## non-crystalline In-Ga oxide of metal composition In:Ga = 1:5, Ga atom (bonded to 4 O; 2.99 Å from the defect) at an O vacancy (charge +2; the missing O was bonded to 3 Ga; nearest metals Ga at 2.1 Å, Ga at 2.4 Å, Ga at 3.0 Å, Ga at 3.1 Å and Ga at 3.6 Å)
r²SCAN results
remark: not checked against measurements; a learned potential made the glass; includes a lasting rearrangement of the glass; without the cell's charged background, about 0.2 eV higher per unit of positive charge; with the core hole its sign may differ
Ga 1s binding energy shift without final-state effects, relative to the Ga average in the defect-free film: 0.86 eV
Ga 1s binding energy shift in the initial-state approximation, relative to the same atom without the defect: 0.38 eV

## amorphous Ga-Zn oxide (Ga:Zn = 5:1), Ga atom (bonded to 4 O; 2.40 Å from the defect) at interstitial H (charge +1; as a hydroxyl; nearest metals Ga at 2.4 Å, Zn at 2.5 Å, Ga at 3.0 Å, Ga at 3.1 Å and Ga at 3.2 Å)
r²SCAN results
remark: not checked against measurements; a learned potential made the glass; without the cell's charged background, about 0.2 eV higher per unit of positive charge; with the core hole its sign may differ
Ga 1s binding energy shift without final-state effects, relative to the Ga average in the defect-free film: 0.10 eV
Ga 1s binding energy shift in the initial-state approximation, relative to the same atom without the defect: 0.50 eV

## amorphous Ga2O3, Ga atom (bonded to 4 O; 1.45 Å from the defect) at an O vacancy (charge +2; the missing O was bonded to 3 Ga; nearest metals Ga at 1.4 Å, Ga at 2.0 Å, Ga at 2.3 Å, Ga at 2.7 Å and Ga at 3.3 Å)
r²SCAN results
remark: not checked against measurements; a learned potential made the glass; without the cell's charged background, about 0.2 eV higher per unit of positive charge; with the core hole its sign may differ
Ga 1s binding energy shift without final-state effects, relative to the Ga average in the defect-free film: -0.12 eV
Ga 1s binding energy shift in the initial-state approximation, relative to the same atom without the defect: -0.18 eV

## non-crystalline In-Ga oxide of metal composition In:Ga = 1:2, Ga atom (bonded to 4 O; 3.64 Å from the defect) at an O vacancy holding two H (charge 0; as two H on metals; the missing O was bonded to 3 Ga; nearest metals Ga at 1.9 Å, Ga at 2.3 Å, Ga at 2.7 Å, Ga at 3.0 Å and Ga at 3.3 Å)
r²SCAN results
remark: not checked against measurements; a learned potential made the glass; includes a lasting rearrangement of the glass; with the core hole its sign may differ
Ga 1s binding energy shift without final-state effects, relative to the Ga average in the defect-free film: -0.28 eV
Ga 1s binding energy shift in the initial-state approximation, relative to the same atom without the defect: -0.03 eV

## amorphous phase of In-Ga-Zn-O with 2:3:1 cation stoichiometry, Ga atom (bonded to 4 O; 1.71 Å from the defect) at an O vacancy holding one H (charge +1; as H on metal; the missing O was bonded to 2 Ga and 1 Zn; nearest metals Ga at 1.7 Å, Ga at 1.7 Å, Zn at 2.6 Å, Ga at 3.5 Å and Zn at 3.5 Å)
r²SCAN results
remark: not checked against measurements; a learned potential made the glass; includes a lasting rearrangement of the glass; without the cell's charged background, about 0.2 eV higher per unit of positive charge; with the core hole its sign may differ
Ga 1s binding energy shift without final-state effects, relative to the Ga average in the defect-free film: 0.05 eV
Ga 1s binding energy shift in the initial-state approximation, relative to the same atom without the defect: 0.01 eV

## non-crystalline In-Ga oxide of metal composition In:Ga = 1:1, Ga atom (bonded to 4 O; 3.59 Å from the defect) at an O vacancy with one H 2.5 Å away (charge -1; as H on metal; the missing O was bonded to 3 In; the metals nearest to the vacant site are In at 1.6 Å, In at 1.9 Å, In at 2.2 Å, Ga at 3.2 Å and In at 3.5 Å)
r²SCAN results
remark: not checked against measurements; a learned potential made the glass; metals trap two of the electrons, and in HSE06 such forms are almost never as stable as charge +1; without the cell's charged background, about 0.2 eV higher per unit of positive charge; with the core hole its sign may differ
Ga 1s binding energy shift without final-state effects, relative to the Ga average in the defect-free film: 0.05 eV
Ga 1s binding energy shift in the initial-state approximation, relative to the same atom without the defect: 0.04 eV

## amorphous In-Ga-Zn oxide (In:Ga:Zn = 1:3:6), Ga atom (with a share of the trapped electrons; neighbours O at 1.88, 1.94, 1.98 and 2.15 Å; nearest metal In at 2.59 Å; 2.0 Å from the defect) at an O vacancy holding one H (charge -1; as H on metal; the missing O was bonded to 1 In, 1 Ga and 2 Zn; nearest metals Zn at 1.9 Å, Zn at 2.0 Å, Ga at 2.0 Å, In at 2.2 Å and Zn at 2.8 Å)
r²SCAN results
remark: not checked against measurements; a learned potential made the glass; it may ionize in a larger cell; metals trap two of the electrons, and in HSE06 such forms are almost never as stable as charge +1; without the cell's charged background, about 0.2 eV higher per unit of positive charge; with the core hole its sign may differ
Ga 1s binding energy shift without final-state effects, relative to the Ga average in the defect-free film: -0.15 eV
Ga 1s binding energy shift in the initial-state approximation, relative to the same atom without the defect: -0.08 eV

## amorphous phase of In-Ga-Zn-O with 1:4:1 cation stoichiometry, Ga atom (bonded to 4 O and 1 H; to 4 O without the defect; 1.86 Å from the defect) at interstitial H (charge -1; as H on metal; nearest metals In at 1.9 Å, Ga at 1.9 Å, Zn at 2.6 Å, Ga at 2.8 Å and Zn at 3.1 Å)
r²SCAN results
remark: not checked against measurements; a learned potential made the glass; usually not the lowest form at this charge; includes a lasting rearrangement of the glass; without the cell's charged background, about 0.2 eV higher per unit of positive charge; with the core hole its sign may differ
Ga 1s binding energy shift without final-state effects, relative to the Ga average in the defect-free film: 0.18 eV
Ga 1s binding energy shift in the initial-state approximation, relative to the same atom without the defect: 0.10 eV

## non-crystalline Ga-Zn oxide of metal composition Ga:Zn = 2:1, Ga atom (bonded to 4 O; 3.88 Å from the defect) at interstitial H (charge -1; as H on metal; nearest metals Ga at 1.6 Å, Zn at 1.9 Å, Ga at 3.0 Å, Ga at 3.3 Å and Ga at 3.6 Å)
r²SCAN results
remark: not checked against measurements; a learned potential made the glass; usually not the lowest form at this charge; includes a lasting rearrangement of the glass; without the cell's charged background, about 0.2 eV higher per unit of positive charge; with the core hole its sign may differ
Ga 1s binding energy shift without final-state effects, relative to the Ga average in the defect-free film: 0.35 eV
Ga 1s binding energy shift in the initial-state approximation, relative to the same atom without the defect: 0.14 eV

## amorphous phase of In-Ga-Zn-O with 2:1:3 cation stoichiometry, Ga atom (bonded to 4 O; to 5 O without the defect; 3.84 Å from the defect) at an O vacancy (charge +2; the missing O was bonded to 3 In and 1 Zn; nearest metals In at 2.1 Å, In at 2.4 Å, In at 2.7 Å, Zn at 2.8 Å and Zn at 3.4 Å)
r²SCAN results
remark: not checked against measurements; a learned potential made the glass; includes a lasting rearrangement of the glass; without the cell's charged background, about 0.2 eV higher per unit of positive charge; with the core hole its sign may differ
Ga 1s binding energy shift without final-state effects, relative to the Ga average in the defect-free film: 0.09 eV
Ga 1s binding energy shift in the initial-state approximation, relative to the same atom without the defect: 0.04 eV

## amorphous Ga-Zn oxide (Ga:Zn = 1:1), Ga atom (bonded to 4 O; 2.77 Å from the defect) at interstitial H (charge -1; as a hydroxyl; nearest metals Zn at 2.3 Å, Zn at 2.5 Å, Zn at 2.6 Å, Zn at 2.6 Å and Ga at 2.8 Å)
r²SCAN results
remark: not checked against measurements; a learned potential made the glass; metals trap two of the electrons; without the cell's charged background, about 0.2 eV higher per unit of positive charge; with the core hole its sign may differ
Ga 1s binding energy shift without final-state effects, relative to the Ga average in the defect-free film: 0.14 eV
Ga 1s binding energy shift in the initial-state approximation, relative to the same atom without the defect: 0.08 eV

## amorphous phase of In-Ga-Zn-O with 3:1:2 cation stoichiometry, Ga atom (bonded to 4 O; 2.27 Å from the defect) at interstitial H (charge -1; as a hydroxyl; nearest metals Ga at 2.3 Å, Zn at 2.6 Å, In at 2.7 Å, Ga at 2.8 Å and In at 2.8 Å)
r²SCAN results
remark: not checked against measurements; a learned potential made the glass; it may ionize in a larger cell; metals trap two of the electrons, and in HSE06 such forms are almost never as stable as charge +1; without the cell's charged background, about 0.2 eV higher per unit of positive charge; with the core hole its sign may differ
Ga 1s binding energy shift without final-state effects, relative to the Ga average in the defect-free film: 0.52 eV
Ga 1s binding energy shift in the initial-state approximation, relative to the same atom without the defect: 0.39 eV

## amorphous Ga-Zn oxide (Ga:Zn = 1:2), Ga atom (bonded to 4 O; 3.60 Å from the defect) (the lower in shift of 2 such) at an O vacancy holding one H (charge +1; as H on metal; the missing O was bonded to 1 Ga and 3 Zn; nearest metals Ga at 1.8 Å, Zn at 2.3 Å, Zn at 2.4 Å, Zn at 2.5 Å and Zn at 3.6 Å)
r²SCAN results
remark: not checked against measurements; a learned potential made the glass; without the cell's charged background, about 0.2 eV higher per unit of positive charge; with the core hole its sign may differ
Ga 1s binding energy shift without final-state effects, relative to the Ga average in the defect-free film: 0.28 eV
Ga 1s binding energy shift in the initial-state approximation, relative to the same atom without the defect: 0.04 eV

## amorphous In-Ga oxide (In:Ga = 2:1), Ga atom (neighbours O at 1.83, 1.86, 2.08 and 2.11 Å; H at 1.54 Å; nearest metal In at 3.20 Å; 1.54 Å from the defect) at an O vacancy holding two H (charge 0; as two H on metals; the missing O was bonded to 1 In and 2 Ga; nearest metals Ga at 1.9 Å, Ga at 2.0 Å, In at 2.5 Å, In at 3.1 Å and In at 3.3 Å)
r²SCAN results
remark: not checked against measurements; a learned potential made the glass; with the core hole its sign may differ
Ga 1s binding energy shift without final-state effects, relative to the Ga average in the defect-free film: -0.24 eV
Ga 1s binding energy shift in the initial-state approximation, relative to the same atom without the defect: -0.37 eV

## non-crystalline In-Ga oxide of metal composition In:Ga = 3:1, Ga atom (bonded to 4 O; to 5 O without the defect; 2.35 Å from the defect) at an O vacancy (charge 0; the missing O was bonded to 2 In and 2 Ga; nearest metals Ga at 1.7 Å, In at 2.3 Å, Ga at 2.4 Å, In at 2.5 Å and Ga at 3.5 Å)
r²SCAN results
remark: not checked against measurements; a learned potential made the glass; the structure isn't a minimum in HSE06; it may ionize in a larger cell; with the core hole its sign may differ
Ga 1s binding energy shift without final-state effects, relative to the Ga average in the defect-free film: 0.51 eV
Ga 1s binding energy shift in the initial-state approximation, relative to the same atom without the defect: 0.25 eV

## InGaZnO₄ in the amorphous phase, Ga atom (bonded to 5 O; to 6 O without the defect; 3.64 Å from the defect) at an O vacancy holding one H (charge -1; as H on metal; the missing O was bonded to 1 Ga and 3 Zn; nearest metals Zn at 1.6 Å, Zn at 1.8 Å, Ga at 1.9 Å, Zn at 2.0 Å and In at 3.4 Å)
r²SCAN results
remark: not checked against measurements; a learned potential made the glass; metals trap two of the electrons, and in HSE06 such forms are almost never as stable as charge +1; without the cell's charged background, about 0.2 eV higher per unit of positive charge; with the core hole its sign may differ
Ga 1s binding energy shift without final-state effects, relative to the Ga average in the defect-free film: 0.08 eV
Ga 1s binding energy shift in the initial-state approximation, relative to the same atom without the defect: 0.06 eV

## amorphous phase of In-Ga-Zn-O with 1:2:1 cation stoichiometry, Ga atom (bonded to 4 O; to 5 O without the defect; 2.32 Å from the defect) at an O vacancy (charge +2; the missing O was bonded to 1 In and 3 Ga; nearest metals In at 2.0 Å, Ga at 2.3 Å, Ga at 2.3 Å, Ga at 2.6 Å and Ga at 3.4 Å)
r²SCAN results
remark: not checked against measurements; a learned potential made the glass; includes a lasting rearrangement of the glass; without the cell's charged background, about 0.2 eV higher per unit of positive charge; with the core hole its sign may differ
Ga 1s binding energy shift without final-state effects, relative to the Ga average in the defect-free film: 0.29 eV
Ga 1s binding energy shift in the initial-state approximation, relative to the same atom without the defect: 0.08 eV